DFT results

Calculations on an indium atom occupying a silicon lattice site in Hf3Ni4Ge2Si2 [C2/m, monoclinic] (1 in 6) with r2SCAN yield a DOS within ~0.4 eV of EF of 0.375 states/eV per atom.
With BEEF-vdW, we obtain for a sodium atom occupying a silicon lattice site in AlB2-type yttrium disilicide (6.25% Na) (remark: doubtful) a DOS within ~0.4 eV of EF of 0.485 states/eV per atom.
Calculations on a neutral Hf vacancy (6-fold site) in Hf3AlC2 MAX phase [P63/mmc] (36-atom cell) with PBEsol yield a DOS within ~0.4 eV of EF of 0.304 states/eV per atom.
Calculations on a bromine atom occupying a boron lattice site (next to 2 C) in boron carbide (B13C2) (1 in 26) with BEEF-vdW yield a DOS within ~0.4 eV of EF of 0.181 states/eV per atom.
Calculations on a neutral palladium vacancy (site 3 of 3) in Sc6Pd5In [C2/m, monoclinic] (24-atom cell) with HSE03 yield a DOS within ~0.4 eV of EF of 0.556 states/eV per atom.
Calculations on neutral calcium on the yttrium site in CaYIr2Ga [C2, monoclinic] (35-atom cell) with r2SCAN yield a DOS within ~0.4 eV of EF of 0.461 states/eV per atom.
Calculations on FeGa [R-3m] with r2SCAN yield a DOS within ~0.4 eV of EF of 0.468 states/eV per atom, a spin polarisation in the vicinity of the Fermi level of -54.06 % and a largest local magnetic moment (spin contribution) of 2.596 μB.
With HSE03, we obtain for a tantalum atom occupying a titanium lattice site (15-fold site) in Ti5Sn3 [P63/mcm, hexagonal] (1 in 20) a DOS within ~0.4 eV of EF of 0.630 states/eV per atom.
With r2SCAN+SOC, we obtain for Zr6RhAl2 [P-62m, hexagonal] a DOS within ~0.4 eV of EF of 0.960 states/eV per atom.
Calculations on Hf2Co2Pt2ZnAl [P-4m2, tetragonal] with r2SCAN yield a DOS within ~0.4 eV of EF of 0.246 states/eV per atom, a spin polarisation in the vicinity of the Fermi level of 85.34 % and a largest local magnetic moment (spin contribution) of 1.537 μB.
Calculations on an aluminum atom occupying a gallium lattice site in Hf4AuGaN2 [P-6m2, hexagonal] (1 in 4) with r2SCAN+rVV10 yield a DOS within ~0.4 eV of EF of 0.335 states/eV per atom.
With r2SCAN, we obtain for a cobalt atom occupying a ruthenium lattice site (site 2 of 4) in Ru7Ni3 [P-6m2, hexagonal] (14.3% Co) a DOS within ~0.4 eV of EF of 1.088 states/eV per atom, a spin polarisation in the vicinity of the Fermi level of -23.55 %, a net spin magnetic moment per cell of 3.634 μB and a largest local magnetic moment (spin contribution) of 1.732 μB.